orthorhombic intermetallic Zr3Co3Zn2Hg in No. 38
functional: LDA
remark: doubtful: it includes the strain energy of another functional's geometry
formation energy referenced to the P-62m phases of ZrCoZn and ZrCoHg: -6.721 meV atom⁻¹

Zr3Co3ZnHg2 in Amm2
functional: HSE
remark: doubtful: the reference from which the result counts may be unsound
formation energy referenced to the P-62m phases of ZrCoZn and ZrCoHg: -148.0 meV atom⁻¹